Simulation summary

Compound & Symmetry & System & Method & Result \\
\hline
HfS₄W & Pmma & - & LDA & volume 19 Å³/atom \\
HfSiC2 & P3m1 & Al substituting for Si (site 3 of 3), 1 in 9 & PBEsol & substitution energy 1.2 eV \\
AlNi & P4/mmm & - & r2SCAN & density of states within about 0.4 eV of the Fermi level 0.419 states/eV per atom; Drude plasma energy (mean over directions) 7.348 eV; Drude plasma energy (in the basal plane) 7.415 eV; Drude plasma energy (along c) 7.210 eV; resistivity times mean free path, ρλ (mean over directions) 7.232 10⁻¹⁶ Ω m²; resistivity times mean free path, ρλ (in the basal plane) 7.202 10⁻¹⁶ Ω m² \\
AgKO₃Si(001) surface & C2/c & 5.0 Å thick & PBE0@PBE & electron affinity 1.2 eV \\